{"compound": "TiAl₃O₆", "space_group": "#146", "system": "biaxially strained by +0.75% in the (0001) plane", "method": "rev-vdW-DF2", "electronic DOS in a window of about ±0.2 eV centered on the Fermi energy [states/eV per atom]": 0.482, "spin polarization near the Fermi level [%]": 100, "maximum atom-resolved spin moment [μ_B]": 0.867, "strain energy E_s [meV per atom]": 1.466, "avg. in-plane stress (+ = tension) [GPa]": 3.651}
{"compound": "ZrSi₅N₈", "space_group": "#82", "method": "PET-OMat-S (machine-learned potential)", "enthalpy of formation [eV per atom]": -1.02}